Q: What does DFT (r2SCAN) give for a two-dimensional (2D) nanosheet of InBr₃ in C2/m, #12 (3 layers thick)?
A: The EA is 4.29 eV.